| Crystal | Space group | System | Theory | Remark | Result | experimental value |
|---|---|---|---|---|---|---|
| MnTe₂ | No. 164 | lattice parameters set to VTe₂ values | DFT-LDA | - | calculated band-gap energy 0.00 eV | - |
| S₄SnThTl₂ | No. 10 | - | vdW-DF-cx | - | calculated band-gap energy 0.94 eV | - |
| ordered Cs₀.₅Na₀.₅I | No. 129 | - | r2SCAN meta-GGA | without LO-TO splitting | ω_max(Γ) 184 cm⁻¹ | - |
| CuGa₂HfPd | No. 119 | lattice parameters set to HfPdCuSi₂ values | DFT (PBEsol) | - | lowest optical phonon frequency at Γ (imaginary shown as negative) 105.8 cm⁻¹ | - |
| LiPbRhZr | No. 216 | - | rMS-RPBEl | - | volume 17.4 Å³/atom | - |
| F₆RhSb | No. 148 | - | DFT (PBEsol) | - | Debye temperature from elastic wave velocities 256.4 K | - |
| B20 MnSi | P213 | +1.5% biaxial strain in the (001) plane | r2SCAN meta-GGA | - | near-Fermi-level density of states (DOS, window half-width ≈ 0.2 eV) 0.285 states/eV per atom; spin polarization around the Fermi energy -52.38 %; largest local magnetic moment (spin contribution) 2.291 μ_B; strain energy Es 6.267 meV/atom; mean in-plane stress (negative in compression) 5.505 GPa | unstrained MnSi (cubic B20, P213): ordered moment = 0.4 μB (for Mn, helimagnetic ordered state) |
| Cd₂S₂SeSn | No. 156 | - | DFT (PBEsol) | - | volume 21.8 Å³/atom | - |
| CaLa₂O₆Sn | No. 148 | - | DFT-LDA | - | ΔEf -3.18 eV per atom | - |
| Cu2CdGeSTe3 | Cm | - | DFT (PBEsol) | - | polycrystalline shear modulus in the Voigt-Reuss-Hill approximation 22.72 GPa; VRH-averaged elastic modulus E 60.35 GPa; ν_VRH 0.328; vL (polycrystal) 3.876 km s⁻¹; polycrystalline shear wave velocity 1.961 km s⁻¹; Debye temperature from elastic wave velocities 222.3 K | - |
| AgBaCaIrN | No. 74 | +1% biaxial strain parallel to (001), zero out-of-plane strain | r2SCAN meta-GGA | - | avg. NN distance rNN 2.527 Å; shortest Ag nearest-neighbour distance 3.335 Å; longest Ag–neighbour distance in the first coordination sphere 3.335 Å | - |
| Ba₃HfO₉Zr₂ | No. 164 | +3.38% [0001]/[112̄0] shear strain | evGW0@r²SCAN | - | calculated minimum vertical band gap 5.157 eV | - |
| GeInS₃ | No. 162 | - | DFT-LDA | - | volume 22.1 Å³/atom | - |
| CaGeIn₂Si | No. 12 | - | HSE06 hybrid DFT | - | volume 24.8 Å³/atom | - |
| Cu₂Ti₃ | No. 139 | - | SevenNet-0 (machine-learned potential) | - | ΔEf -0.13 eV per atom | - |
| BeCs₂P₂Rb₂ | No. 166 | - | BEEF-vdW | - | bulk elastic modulus 14 GPa | - |